DFT results

[DFT-r2SCAN] AlGa2InSb4 in No. 25, at 4 GPa: longest distance from Ga to its first shell of neighbours = 2.617 Å, change in volume = -6.462 %
[CHGNet 0.3.0 (machine-learned potential)] HfTi2VO8 in Pmmm, +3.6% shear strain between [010] and [001]: energy relative to the unstrained cell = 1.562 meV/atom, shear stress = 1.236 GPa
[MACE-MPA-0 (machine-learned potential)] Nb2SiC in P4/mmm, -2% biaxial strain in the (001) plane: volume = 13.5 Å³ per atom
[DFT-PBEsol] Co5Fe3 in No. 25, (010)-plane biaxial strain: +0.8% (remark: doubtful): longest distance from Co to its first shell of neighbours = 2.473 Å, strain normal to the (010) plane = -0.238 %
[DFT (LDA)] TiVO4 in I-4m2, +6.75% shear strain between [110] and [001]: net moment = 0.15 μB per atom
[PET-OMat-S (machine-learned potential)] Bi2Pd2Ba in No. 123: shear modulus (Hill average) = 15.62 GPa, Young's modulus (Hill average) = 42.29 GPa, elastic constant C11 = 81.61 GPa, elastic constant C12 = 21.82 GPa, elastic constant C13 = 43.01 GPa, elastic constant C33 = 54.81 GPa
[PW91] AgCuGa2O4 in P-6m2: mean electron mass = 0.43 electron masses
[DFT-r2SCAN] FePdCo2 in I4/mmm, +1.2% biaxial strain in the (001) plane: lattice constant a = 3.705 Å, lattice constant c = 7.236 Å, density = 9.363 g/cm³, mean distance to the nearest neighbour = 2.589 Å, shortest distance from Fe to its first shell of neighbours = 2.589 Å, longest distance from Fe to its first shell of neighbours = 2.620 Å